Task: estimate the HSE06 result for polar o-HfO2 with 12.5% of the cations replaced by Gd and 3.12% of the O sites left vacant as compensation (cell and ions relaxed to zero stress, single Hf28Gd4O62 SQS cell, single-domain state, 1 along the long axis, 3 along P measured from the fluorite phase) (remark: not checked against measurements).
Answer: C44 80 GPa, C55 58 GPa and C66 102 GPa

Q: What does PBEsol give for Al,Ga-codoped polar orthorhombic (Pca2_1) ZrO2 with Al on 6.25% and Ga on 6.25% of the cation sites and compensating vacancies on 3.12% of the O sites (cell and ions relaxed to zero stress, single Zr28Al2Ga2O62 SQS cell, single-domain state, 1 along the long axis, 3 along P measured from the fluorite phase) (remark: not checked against measurements; the polar phase is strongly distorted)?
A: The C44 is 59 GPa, the C55 is 44 GPa and the C66 is 62 GPa.

Q: What does r²SCAN+rVV10 give for polar orthorhombic (Pca21) HfO2 ((101) film, -3% biaxial strain, single domain, axis 1 = long axis, axis 3 ∥ P (fluorite reference)) (remark: not checked against measurements)?
A: The C44 is 107 GPa, the C55 is 110 GPa and the C66 is 159 GPa.

Task: estimate the LDA result for polar orthorhombic (Pca21) HfO2 with N on 3.12% of the anion sites and F on 3.12% of the anion sites (fully relaxed Hf32O60N2F2 supercell, single-domain, x_1 along the long axis and x_3 along P, with P referenced to fluorite) (remark: not checked against measurements).
Answer: C44 93 GPa, C55 99 GPa and C66 138 GPa